{"formula": "Bi2Pd", "sg": "Pa-3", "xc": "SCAN", "density of states within about 0.4 eV of the Fermi level [states/eV per atom]": 0.451}
{"formula": "NiSc3", "sg": "Immm", "xc": "optB88-vdW", "density of states within about 0.4 eV of the Fermi level [states/eV per atom]": 1.054}
{"formula": "Pt10RhIr", "sg": "I4/mmm", "xc": "HSE", "density of states within about 0.4 eV of the Fermi level [states/eV per atom]": 1.108}
{"formula": "Ga2NiCo", "sg": "P4/mmm", "xc": "r2SCAN+rVV10", "density of states within about 0.4 eV of the Fermi level [states/eV per atom]": 0.305, "spin polarisation near the Fermi level [%]": 8.16, "largest spin moment on one atom [μB]": 1.098}
{"formula": "Hf4SSe5Te2", "sg": "Pm", "xc": "rVV10", "density of states within about 0.4 eV of the Fermi level [states/eV per atom]": 0.382}
{"formula": "ZrGd3O", "sg": "P-4m2", "case": "-4.5% uniaxial strain along [001], other dimensions held", "xc": "HSE", "density of states within about 0.4 eV of the Fermi level [states/eV per atom]": 0.643, "largest spin moment on one atom [μB]": 7.151, "energy relative to the unstrained cell [meV/atom]": 21.78, "uniaxial stress, positive in tension [GPa]": -6.853}
{"formula": "Ta2NbPd6Al3", "sg": "Cmmm", "xc": "SCAN", "density of states within about 0.4 eV of the Fermi level [states/eV per atom]": 0.572}
{"formula": "ZrSnSe4", "sg": "P2/m", "xc": "rVV10", "density of states within about 0.4 eV of the Fermi level [states/eV per atom]": 0.381, "highest zone-centre vibration of the computed cell [cm⁻¹]": 221.9, "energy of mixing from SnSe2 and ZrSe2 in the R-3m structure [meV/atom]": 45.56}
{"formula": "Zn2AgAu2Ba", "sg": "C2/m", "xc": "LDA", "density of states within about 0.4 eV of the Fermi level [states/eV per atom]": 0.367}
{"formula": "WNb4", "sg": "P-1", "xc": "GGA-PBEsol", "density of states within about 0.4 eV of the Fermi level [states/eV per atom]": 1.131, "highest zone-centre vibration of the computed cell [cm⁻¹]": 227.3}
{"formula": "A15 W3Si", "sg": "Pm-3n", "xc": "AM05", "density of states within about 0.4 eV of the Fermi level [states/eV per atom]": 0.410}
{"formula": "CoIrGe4", "sg": "P4/mmm", "xc": "HSE12s", "density of states within about 0.4 eV of the Fermi level [states/eV per atom]": 0.264}
{"formula": "AgSrIBr5", "sg": "P1", "xc": "SOGGA", "density of states within about 0.4 eV of the Fermi level [states/eV per atom]": 0.318, "energy of mixing from SrAgBr6 and SrAgI6 in the P-1 structure [meV/atom]": 20.64}
{"formula": "Ta2NbRu6Pt3", "sg": "C2/m", "case": "at 4 GPa", "xc": "r2SCAN+rVV10+SOC", "density of states within about 0.4 eV of the Fermi level [states/eV per atom]": 0.669}
{"formula": "V2NbTa3N6", "sg": "P-6", "xc": "r²SCAN", "density of states within about 0.4 eV of the Fermi level [states/eV per atom]": 0.227}
{"formula": "InAg3Sr2", "sg": "Cm", "xc": "r²SCAN", "density of states within about 0.4 eV of the Fermi level [states/eV per atom]": 0.522}
{"formula": "Y6Sb3Te2Se", "sg": "C2/m", "xc": "LAK", "density of states within about 0.4 eV of the Fermi level [states/eV per atom]": 0.382}
{"formula": "Sc3Cu2In", "sg": "P4/mmm", "xc": "r2SCAN+SOC", "density of states within about 0.4 eV of the Fermi level [states/eV per atom]": 0.732}
{"formula": "Ru2MoCr3", "sg": "R-3m", "xc": "WC", "density of states within about 0.4 eV of the Fermi level [states/eV per atom]": 0.803}
{"formula": "V5Cu", "sg": "P2/m", "xc": "r²SCAN", "density of states within about 0.4 eV of the Fermi level [states/eV per atom]": 1.118, "highest zone-centre vibration of the computed cell [cm⁻¹]": 296.7}
{"formula": "Ga2InRu6Nb3", "sg": "Immm", "xc": "r²SCAN", "density of states within about 0.4 eV of the Fermi level [states/eV per atom]": 0.135, "highest zone-centre vibration of the computed cell [cm⁻¹]": 247.1, "energy of mixing from NbRu2Ga and NbRu2In in the Fm-3m structure [meV/atom]": 9.196}
{"formula": "WMgSe4", "sg": "P2/c", "xc": "r²SCAN", "density of states within about 0.4 eV of the Fermi level [states/eV per atom]": 0.217}
{"formula": "WTi2C2", "sg": "Cm", "xc": "optB88-vdW", "density of states within about 0.4 eV of the Fermi level [states/eV per atom]": 0.368}
{"formula": "Mo4CaBaO8", "sg": "Amm2", "case": "+3.6% uniaxial strain along [001]", "xc": "HSE", "density of states within about 0.4 eV of the Fermi level [states/eV per atom]": 0.181, "energy relative to the unstrained cell [meV/atom]": 13.14, "uniaxial stress, positive in tension [GPa]": 10.08}
{"formula": "Cd2Pd", "sg": "I4/mcm", "case": "on the lattice of PdIn2", "xc": "mBEEF", "density of states within about 0.4 eV of the Fermi level [states/eV per atom]": 0.294}
{"formula": "Mg3Cd2", "sg": "C2/m", "xc": "rMS-RPBEl", "density of states within about 0.4 eV of the Fermi level [states/eV per atom]": 0.341}
{"formula": "NbZrSi2O7", "sg": "C2", "xc": "r²SCAN", "remark": "doubtful: a missing or small moment may come from starting with too little spin, or none", "density of states within about 0.4 eV of the Fermi level [states/eV per atom]": 0.259}
{"formula": "AuMn", "sg": "P4/mmm", "xc": "r2SCAN+rVV10", "density of states within about 0.4 eV of the Fermi level [states/eV per atom]": 0.429, "largest spin moment on one atom [μB]": 4.187, "lab value": "ordered moment = 4.2 μB (body-centred tetragonal, c/a < 1, for Mn)"}
{"formula": "PdTa2S4Se2", "sg": "C2/m", "xc": "HSE06+D3(BJ)", "density of states within about 0.4 eV of the Fermi level [states/eV per atom]": 0.106}
{"formula": "NiSn4", "sg": "Fmmm", "xc": "LDA", "density of states within about 0.4 eV of the Fermi level [states/eV per atom]": 0.455}
{"formula": "MgGe2", "sg": "R-3m", "xc": "LDA", "density of states within about 0.4 eV of the Fermi level [states/eV per atom]": 0.267}
{"formula": "ZrY2P3", "sg": "Fmmm", "xc": "HISS", "density of states within about 0.4 eV of the Fermi level [states/eV per atom]": 0.216}